- substitutional Ni (on Ti) at the (113) twin interface in Strukturbericht C54 TiSi2, 1.4 solutes/nm², a < b < c setting: GGA-PBEsol (remark: not checked against measurements) most-stable-site segregation energy, bulk TiSi2 same-site reference, negative when bound -1.80 eV
- ScCp2Cl adsorbed on Al/Sc-terminated Al3Sc(111) precovered with 5.4 C2H5 per nm², 2.03 nm² cell: rev-vdW-DF2 Bader charge on the adsorbate (net) -0.02 e, adsorption-induced work function change 0.22 eV, highest unscaled harmonic adsorbate frequency ω_max 3155 1/cm
- Al3Ni2 in P-3m1, No. 164, Ag diffusion by exchange with a vacancy, on the Ni sublattice, in a pair with one Ni vacancy: r²SCAN (remark: not checked against measurements) solute–vacancy binding energy (positive = attractive) 0.12 eV
- CoCl2(10-14), reaction Co(OH)2* → Co vacancy + Co(OH)2(g) at a top Co atom (originally bonded to 5 Cl), surface unit cell of 1.49 nm²: RPBE//r²SCAN+rVV10 (remark: not checked against measurements; a structure isn't fully relaxed) desorption energy of the volatile etch product 1.67 eV
- prereactive complex in the gas-phase abstraction reaction of BBr3 with GeH3 forming BBr2 and GeH3Br, spin doublet: r²SCAN-D4//ωB97X-D3(BJ) (remark: not checked against measurements) enthalpy minus the summed enthalpies of the isolated reactants, all at 298 K -42.1 kJ/mol
- AlSb (F-43m) with Te on 1.56% of the Sb sites (2.7×10²⁰ cm⁻³), periodic array of neutral dopants, at the undoped r2SCAN+rVV10 lattice, no spin-orbit coupling: LAK on r²SCAN geometries (remark: not checked against measurements) rigid-band Fermi level above the CBM of the pristine host at the same electron density 0.112 eV, N(E_F) of the undoped host with rigid bands filled to the same electron concentration 3.7e+21 per eV per cm³
- Ge(100)-2×1 with the dangling bond of every dimer atom saturated by one H, etch step (*Ge)2GeI2 + HI(g) → (*Ge)GeI3 + *GeH (HI breaking the Ge-Ge back bond; once the site has reacted with 1 HI), 1.28 nm² supercell: RPBE//r²SCAN+rVV10 (remark: not checked against measurements) adsorption energy ΔE_ads of the unreacted species (more negative = more strongly bound) 0.19 eV, E(product) − E(separated reactants) -0.09 eV
- tetragonal TiSrO3 in I4/mcm, No. 140, Au on the Ti site, charge 0, spin 1/2, about C1 symmetry, nucleus: O with 1 Ti at 1.97 Å, 1 Au at 1.99 Å and 3 Sr at 2.59 to 2.91 Å, 1.99 Å from the atom with the most spin: PBEsol on HSE06 geometries (remark: this charge is never the stable one; some of the distortion may be the host's own) a_iso(¹⁷O) -12.0 MHz, ¹⁷O dipolar hyperfine coupling T (A∥ = a_iso + 2T) -4.01 MHz, ¹⁷O C_Q -7.82 MHz, Voronoi spin population of the atom 0.023 electrons
- [Cr(C2O4)(H2O)4]^+ + C2O4^2- = [Cr(C2O4)2(H2O)2]^- + 2 H2O (aqueous), ligand, in any protonation state: oxalate: LC-ωPBE-D3(BJ)/SMD//B3LYP-D4 with no outer waters (remark: the same calculation in ωB97M-V/SMD missed its lab check; the method's mean absolute error on like measurements is 10.4 log units; a structure keeps a stray imaginary mode) base-10 logarithm of the binding constant K at 25 °C 20.9
- amorphous In-Ga-Zn oxide (In:Ga:Zn = 2:1:3), Zn atom (bonded to 5 O; 3.50 Å from the defect) at an O vacancy (charge +2; the missing O was bonded to 1 In, 1 Ga and 2 Zn; nearest metals Zn at 2.2 Å, Ga at 2.3 Å, Zn at 2.4 Å, In at 2.6 Å and Zn at 3.4 Å): r²SCAN (remark: such values missed their lab check; a learned potential made the glass) ⁶⁷Zn C_Q 15.5 MHz, EFG tensor asymmetry 0.28
- GaN, Li–Be defect pair (Li_Ga–Be_i), charge +1, spin 1/2, about Cs symmetry, nucleus: Ga with 4 N at 1.89 to 2.03 Å and 1 Li at 2.28 Å, 2.03 Å from the atom with the most spin: HSE (remark: the isotropic part lacks core polarization) ⁶⁹Ga principal hyperfine coupling constant (smallest in magnitude) -83.7 MHz, intermediate-magnitude principal value of the ⁶⁹Ga hyperfine tensor -94.3 MHz, principal value of A(⁶⁹Ga) with the greatest magnitude -96.8 MHz
- tin at the coherent interface between Ir(111) and Ru(0001), Γ = 1/0.77 atoms/nm², 1:1 interface supercell, twisted by 0°, Ru lattice strained 0.5% and 0.5%: r²SCAN (remark: not checked against measurements; an idealized interface, with no sites tried inside the Ru; the conductor would break within itself first) solute free-surface segregation energy, Ir fracture surface vs bulk Ir substitutional site (negative if favourable) -2.10 eV
- As vacancy near the Al2O3/GaAs(001) interface with As termination, 9.4 Å into the GaAs from interface 1, the upper As-terminated (001) face of GaAs against Al2O3, at a site bonded to 4 Ga: HISS (remark: one site in one model; a metastable level in HSE06; the defect moves or rebonds away from this site; not converged with the cell's size; the same calculation in HSE06 missed its lab check) energy of the -1/-2 transition level relative to the valence-band edge of GaAs 1.49 eV, energy of the -2/-3 transition level relative to the valence-band edge of GaAs 0.76 eV
- the gas-phase dissociative ionization e⁻ + NbF5(OMe2) → NbF4(OMe2) + F⁺ + 2 e⁻: ωB97M-V//ωB97X-D3(BJ) (remark: not checked against measurements) thermodynamic threshold energy at 0 K 22.77 eV
- gaseous SeCl(OSiMe3), name: chloro(trimethylsiloxo)selenium: ωB97M-V//ωB97X-D3(BJ) energy change of the cation on relaxation from the neutral geometry -0.47 eV, energy of the optimised anion relative to the vertically formed anion -1.68 eV
- monoclinic ZrO2, W on the Zr site, charge -1, spin 3/2, about C1 symmetry, nucleus: O with 2 Zr at 2.00 to 2.15 Å and 1 W at 2.03 Å, 2.03 Å from the atom with the most spin: DD-PBE0 on HSE06 geometries a_iso(¹⁷O) 1.06 MHz, ¹⁷O dipolar hyperfine coupling T (A∥ = a_iso + 2T) 1.55 MHz, ¹⁷O C_Q -1.36 MHz, Voronoi spin population of the atom 0.104 electrons